First-principles data

compound	space group	system	functional	remark	result
Al3Sc (scandium trialuminide)	Pm-3m	Ta in solid solution, chemical potentials bounded by the elemental phases or spontaneous vacancy formation, competing compounds not considered	optB86b-vdW on r²SCAN geometries	the same calculation in r2SCAN missed its lab check; this route is in doubt	equilibrium activation energy of diffusion by Al vacancies, from its most stable site (Al-rich) 4.76 eV; equilibrium activation energy of diffusion by Al vacancies, from its most stable site (Sc-rich) 2.15 eV
TiAl3 (titanium trialuminide)	I4/mmm	Ir in solid solution, chemical potentials bounded by the elemental phases or spontaneous vacancy formation, competing compounds not considered	PBEsol on r²SCAN geometries	the same calculation in r2SCAN missed its lab check; this route is in doubt	equilibrium activation energy of diffusion by Al vacancies, from its most stable site (Ti-rich) 3.01 eV; equilibrium activation energy of diffusion by Al vacancies, from its most stable site (Al-rich) 4.62 eV
CuAl2 (copper dialuminide)	I4/mcm	Zn in solid solution, chemical potentials bounded by the elemental phases or spontaneous vacancy formation, competing compounds not considered	RPBE on r²SCAN geometries	the same calculation in r2SCAN missed its lab check	equilibrium activation energy of diffusion by Al vacancies, from its most stable site (Cu-rich) 1.56 eV; equilibrium activation energy of diffusion by Al vacancies, from its most stable site (Al-rich) 2.01 eV